formula, symmetry, case, functional, remark, result
tetragonal MgLa2CBi, No. 123, "Cd-for-Mg substitution (Cd_{Mg}), 1 in 6", DFT (r2SCAN), -, lattice constant a 5.348 Å; lattice constant c 4.462 Å; mean distance from the doped site to its 2 nearest neighbours 2.301 Å; change in volume per atom 0.097 %
Cu2InSeS2, Cc, "As substituting for Se, 1 in 6", DFT (r2SCAN), -, density of states within about 0.4 eV of the Fermi level 0.460 states/eV per atom
monoclinic Sn5HgSe6, No. 12, "neutral Sn-site vacancy (V_{Sn}) (site 1 of 3), 36-atom cell, from the pure elements", GAM, doubtful: it includes the strain energy of another functional's geometry, formation energy 0.0 eV
tetragonal V2MoFe, No. 123, "neutral Mo-site vacancy (v_{Mo}), 32-atom cell", hybrid DFT (HSE06), "doubtful: the average over energy may be far from the value at the Fermi level itself, and can even change the other way", density of states within about 0.4 eV of the Fermi level 0.378 states/eV per atom